Computed values

N adatom on the Ru(0001) surface with an initial O areal density of 9.8 nm⁻², slab area 1.02 × 10⁻¹⁴ cm² per cell / rev-vdW-DF2 / shortest bond from adsorbate N to surface Ru 1.88 Å